Calculated properties

r2SCAN run on Hf-Ir-Au-Al compound Hf3IrAu2Al3 (space group P-62m), pressurized to 12 GPa finished: volume = 16.6 Å³/atom
r2SCAN run on Cs2LiRhF6 (cesium lithium rhodium fluoride) (space group P-3m1) finished: volume = 17.1 Å³/atom